{"compound": "Mn₂SnF₆ (manganese tin fluoride)", "space_group": "P3̄1m, No. 162", "method": "r²SCAN", "maximum local spin moment [μB]": 4.427}